Computed values

Crystal & Case & Method & Remark & Result \\
\hline
bare α-Al2O3(0001) & reaction AlCl3(N2H4)* + N2H4(g) → AlCl3(N2H4)2* at a top Al atom (originally bonded to 3 O), 1.37 nm² cell & r²SCAN+rVV10 & not checked against measurements; a state may be metastable & ΔE$_{uptake}$ of the ligand -2.34 eV \\
H interstitial near the amorphous Y$_2$O$_3$/amorphous SiO$_2$ interface & 3.7 Å inside a-Y$_2$O$_3$ from interface 1, coordinated by 1 O (q = +1) or 3 Y (q = -1) & hybrid DFT (HSE06) & one site in one model; shallow levels aren't counted; includes a wider rearrangement of the stack; its depth differs with its charge & stable charge state at the VBM of amorphous Y$_2$O$_3$ 1 e; equilibrium charge state at E$_F$ = E$_C$ in a-Y$_2$O$_3$ -1 e \\
gaseous SbMe2Ph & name: dimethyl(phenyl)antimony & ωB97X-D3(BJ) & - & net atomic charge of antimony in the Hirshfeld scheme 0.28 e; Hirshfeld charge on each CH3 ligand -0.09 e; Hirshfeld charge on the phenyl ligand -0.11 e \\
hydroxylated monoclinic ZrO2(-111), with 4.5 bridging OH per nm² & Hf atom (in Cl2Hf; bonded to 2 Cl, and to 4 O of the surface) of the adsorbed product of the step O-H* + O-HfCl3* → (O)2HfCl2* + HCl (earlier: HfCl4 binds at O-H and loses Cl as HCl), coverage 0.75 per nm² & r²SCAN on r²SCAN+rVV10 geometries & the product may have lower forms & ground-state partial charge on Hf from Bader analysis 2.51 e; Bader atomic charge q(Hf) in the core-hole final state, hole charge counted 2.60 e; adsorbate's uptake of Bader electrons in response to core ionisation (overstates the charge transfer) 0.58 \\
amorphous ternary oxide containing indium and zinc in a mole ratio of 1 to 3 & O atom (bonded to 4 Zn; 3.50 Å from the defect) at interstitial H (charge +1; as a hydroxyl; nearest metals Zn at 2.4 Å, Zn at 2.5 Å, Zn at 2.7 Å, In at 2.8 Å and Zn at 3.0 Å) & LAK on r²SCAN geometries & such values missed their lab check; a learned potential made the glass & ¹⁷O quadrupolar coupling constant C_Q 2.71 MHz \\
adsorbed CHOH on Ir(100) & - & optB88-vdW//rev-vdW-DF2 & the same calculation in rev-vdW-DF2 missed its lab check & formation energy referenced to gas-phase CH$_4$, H$_2$O and H$_2$ 0.67 eV \\
non-crystalline ZrO$_2$ layer over a non-crystalline Al$_2$O$_3$ underlayer & O atom (bonded to 3 Zr at 1.98 to 2.24 Å; 0.8 Å from the defect's centre; 1.5 Å into the amorphous ZrO2 from the interface) at an O vacancy (charge +2; 1.9 Å into the amorphous ZrO2 from the interface) in a stack & hybrid DFT (HSE06) & one small model of the interface; includes a wider rearrangement of the stack; atoms move off their sites; the defect has rebonded away from its first site & q$_{IAO}$(O) in the ground state -0.81 e \\
free-standing (100) slab of antipolar orthorhombic (Pbca) HfO$_2$ with 2 cation layers & indices based on a 10.0 × 5.2 × 5.0 Å unit cell, bare surfaces & PBEsol on r²SCAN+rVV10 geometries & not checked against measurements; it may have no barrier to the lower form; only metastable & surface energy γ (mean of both faces) 1.78 J/m2; ΔE$_{tot}$ w.r.t. the bulk P21/c phase 1507.1 meV per cation; magnitude of the vacuum-level offset between the two faces 0.00 eV \\